Al₃Ni₂Li₃O₈ in No. 12, neutral O vacancy (VO)
functional: r2SCAN+U
change of the net moment by a vacancy: 0.00 μB

In₄Pt₆TaHf₅Sb₂ in No. 5, neutral In vacancy (VIn)
functional: r2SCAN
change of the net moment by a vacancy: 0.00 μB

BeCN2 in P-1, neutral Be vacancy
functional: r2SCAN
change of the net moment by a vacancy: 0.00 μB

Ca16Si3Sb2Te7 in P1, neutral Te vacancy
functional: r2SCAN
change of the net moment by a vacancy: 0.00 μB

ordered Hg₀.₂₅Cd₀.₇₅Te₀.₂₅Se₀.₇₅ in No. 160, neutral Cd vacancy (VCd)
functional: r2SCAN+rVV10
change of the net moment by a vacancy: 0.00 μB

Ca₃Ge₂S₂ in No. 166, neutral S vacancy (VS)
functional: r2SCAN
change of the net moment by a vacancy: 0.00 μB

Sn₄Cu₄Zr₃ in No. 121, neutral Cu vacancy (VCu)
functional: r2SCAN
change of the net moment by a vacancy: 0.00 μB

post-perovskite MgGeO₃ in No. 63, neutral O vacancy (VO)
functional: r2SCAN
change of the net moment by a vacancy: 0.00 μB

In₅Cd₂LiAs₄Te₄ in No. 113, neutral Cd vacancy (VCd)
functional: r2SCAN
change of the net moment by a vacancy: 0.00 μB

NiSeO4 in Cmcm, neutral O vacancy
functional: r2SCAN+U
change of the net moment by a vacancy: 0.00 μB

Mn₃Y₂Te₃O₁₈ in No. 167, neutral O vacancy (VO)
functional: r2SCAN+rVV10
change of the net moment by a vacancy: 0.00 μB

In₁₄Zn₉Te₆Se₂₄ in No. 5, neutral Te vacancy (VTe)
functional: r2SCAN+rVV10
change of the net moment by a vacancy: 0.00 μB

Hf₂La₂O₇ pyrochlore, neutral O vacancy (VO)
functional: r2SCAN
change of the net moment by a vacancy: 0.00 μB

Cd3O2S in Cc, neutral Cd vacancy
functional: r2SCAN
change of the net moment by a vacancy: 0.03 μB

BaIrGe3 in Cmmm, neutral Ba vacancy
functional: r2SCAN
change of the net moment by a vacancy: 0.00 μB

CdPtTi₆ in No. 200, neutral Cd vacancy (VCd)
functional: r2SCAN
change of the net moment by a vacancy: 1.74 μB

Ni₃Zr₃Sb₄ in No. 220, neutral Ni vacancy (VNi)
functional: r2SCAN
change of the net moment by a vacancy: 0.00 μB

Mo₂Mn₃NiN₆ in No. 160, neutral N vacancy (VN)
functional: r2SCAN
change of the net moment by a vacancy: 0.44 μB

NiPa2O6 in P321, neutral O vacancy
functional: r2SCAN+U
change of the net moment by a vacancy: 0.00 μB

HgNa₂Se₂ in No. 12, neutral Se vacancy (VSe)
functional: r2SCAN+rVV10
change of the net moment by a vacancy: 0.00 μB

NiZnBa₂O₅ in No. 38, neutral O vacancy (VO)
functional: r2SCAN
change of the net moment by a vacancy: 0.00 μB

Al₃CuO₆ in No. 146, neutral O vacancy (VO)
functional: r2SCAN
change of the net moment by a vacancy: 0.00 μB

PbIn6Hf(BO3)8 in R-3, neutral O vacancy
functional: r2SCAN
change of the net moment by a vacancy: 0.00 μB

BiKTeS in No. 216, neutral Te vacancy (VTe)
functional: r2SCAN+rVV10
change of the net moment by a vacancy: 0.00 μB